Within PBEsol, a neutral H interstitial in trigonal AlSi2Sr [P-3m1] (32-atom cell, from the pure elements) is found to have an energy of formation of 0.0 eV. The (110) surface plane of orthorhombic AlOTi3 [Cmcm] (8.7 Å film) was studied in WC (remark: doubtful: it includes the strain energy of another functional's geometry), where its γ_surf equals 2.4 J/m2. Within r²SCAN, the (100) surface plane of tetragonal AgPt8 [I4/mmm] (20.2 Å film) is found to have an electronic density of states near the Fermi level (within about 0.2 eV) of 1.164 states/eV per atom. Within vdW-DF2, the (0001) surface plane of hexagonal YZr3 [P6_3/mmc] (7.8 Å film) is found to have a vacuum work function of 3.3 eV. Within r²SCAN, a neutral P vacancy (next to 3 Hf and 6 Os) in trigonal HfOsP [P31m] (27-atom cell) is found to have a mean radial shift ⟨Δr⟩ of the defect's first neighbours (negative if inward) of -0.055 Å and a largest displacement of a host atom of 0.476 Å. monoclinic Cd4Se4TeZn [C2] was studied in Stillinger-Weber (force field), where its mean atomic volume equals 28 Å³/atom. Within r²SCAN, the (010) surface plane of orthorhombic Ni2ScYZn [Imm2] (10.4 Å film) is found to have an electronic density of states near the Fermi level (within about 0.2 eV) of 0.835 states/eV per atom. Within HSE12, the (10-10) surface plane of rhombohedral F6GeK2Mn [R-3] (5.2 Å film) is found to have an ionization potential of 5.2 eV. Within HSE06, the (11-20) surface of Sr2AuN [R3m] (3.8 Å film) is found to have a calculated minimum direct band gap of 1.500 eV. monoclinic O12Ta2Y5 [C2/m] was studied in r²SCAN, where its electronic density of states near the Fermi level (within about 0.4 eV) equals 0.069 states/eV per atom. Within MACE-MPA-0 (machine-learned potential), the (11-20) surface plane of hexagonal BaPtZn [P-6m2] (13.2 Å film) is found to have a γ_surf of 0.6 J/m2. Within vdW-DF2, a neutral F vacancy (next to 1 Cr and 1 Mn) in monoclinic Cr2F8MnZn [C2/m] (24-atom cell) (remark: not the ground state) is found to have a net magnetic moment of the simulation cell (spin only) of 25 μ_B and a maximum local spin moment of 4.550 μ_B.